At the r2SCAN level, Tm<sub>3</sub>Ru in No. 62 shows a density of 10.14 g/cm^3, an E<sub>compound</sub> − E<sub>competing</sub> phases of -16 meV atom⁻¹ and a DOS(E<sub>F</sub>) of 0.54 per eV per atom.